First-principles data

Crystal & Symmetry & System & measured & Method & Calculated bandgap energy [eV] \\
\hline
NbO$_{8}$RuW$_{2}$ & #65 & +3% [001] uniaxial strain & - & PBE & 0.0 \\
MoS$_{2}$Se$_{6}$W$_{3}$ & #156 & (0001) plane strained biaxially by -0.8% & - & HSE06@PBE & 1.0 \\
h-BN & - & strained +3.38% in shear between [1$\bar{1}$00] and [11$\bar{2}$0] & unstrained BN (hexagonal, P63/mmc): band gap 5.9 eV (direct) & GW (G0W0@PBE) & 5.1 \\
Mg2Zn2S3Se & P1 & Cm order with 58% unlike pairs & - & B3LYP & 3.8 \\
O$_{4}$Ru & #15 & under an applied pressure of 4 GPa & - & rev-vdW-DF2 & 2.1 \\
CuLiSn$_{2}$ & #164 & - & - & LDA & 0.0 \\
Al2TaNbN4O2 & P1 & -1% biaxial strain in the (001) plane & - & HSE06@PBE & 4.3 \\
BrH$_{5}$Pb$_{3}$ & #36 & under an applied pressure of 4.5 GPa & - & LDA & 0.0 \\
NbO$_{5}$Ta & #11 & under an applied pressure of 8 GPa & - & HSE06@PBE & 4.0 \\
MgZnSe2 & P3m1 & - & - & GW (G0W0@PBE) & 2.7 \\
BInNP & #156 & (0001) plane strained biaxially by -2.4% & - & PBEsol & 0.0 \\
C$_{6}$Si$_{5}$Sn & #8 & +0.75% [001] uniaxial strain & - & HSE06@PBE & 2.8 \\